## Si(100)-(2×1), with one H on each dimer atom, reaction Si-H* + SiHCl3 → Si-SiHCl2* + HCl (ligand exchange on a hydrogen-ended surface), 1.18 nm² cell
transition-state theory on RPBE//r2SCAN+rVV10 results
remark: not checked against measurements
log10 of the gas-surface reaction rate in s⁻¹ per free site at a reactant gas pressure of 1 Torr and 100 °C: -33.9
log10 of the gas-surface reaction rate in s⁻¹ per free site at a reactant gas pressure of 1 Torr and 200 °C: -26.4
log10 of the gas-surface reaction rate in s⁻¹ per free site at a reactant gas pressure of 1 Torr and 300 °C: -21.5
log10 of the gas-surface reaction rate in s⁻¹ per free site at a reactant gas pressure of 1 Torr and 400 °C: -17.9